DFT results

crystal & symmetry & theory & site-resolved spin magnetic moment of U [μ_B] & experimental value \\
\hline
UO & Fm-3m & vdW-DF-cx & 1.49 & - \\
Ru$_2$USi$_2$ & I4/mmm, #139 & revTPSS & 1.83 & ordered moment = 0.03 μB (CeCu2Si2 type, for U) \\
uranium trisilicide & Pm-3m, #221 & OFR2 & 0.00 & - \\
UB4 & P4/mbm & rev-vdW-DF2 & 0.00 & - \\
cubic uranium dioxide & - & revPBE & 1.69 & ordered moment = 1.82 μB (for U, neutron diffraction) \\
AlB2-type uranium diboride & - & optB86b-vdW & 0.00 & - \\
triuranium silicide & I4/mcm, #140 & rev-vdW-DF2 & 0.00 & - \\
rock salt uranium nitride & - & BEEF-vdW & 1.45 & ordered moment = 0.75 μB (NaCl type, for U, extrapolated to 0 K, neutron diffraction) \\
uranium diarsenide & P4/nmm, #129 & revPBE+D3 & 1.32 & ordered moment = 1.61 μB (for U, neutron diffraction) \\
AuCu3-type uranium trialuminide & - & HSE06+D3 & 2.37 & - \\
tetragonal uranium disilicide & - & PBE & 1.62 & - \\